DFT results

## VMnFeGa in F-43m
rVV10 results
elastic stiffness c12: 157.9 GPa
elastic stiffness c44: 132.8 GPa
largest single-site spin moment (m_max): 0.853 μ_B
MAE (positive for easy axis): 0.000 meV atom⁻¹
MAE per unit volume (positive for easy-axis anisotropy): 0.000 MJ/m³
orbital magnetic moment μL of the most magnetic species: 0.031 μ_B

## Hf3PtSe8 in P1, ordered variant in P1
rev-vdW-DF2 results
remark: doubtful: the gap is so narrow that the bands may be inverted
electron band mass: 0.62 m_0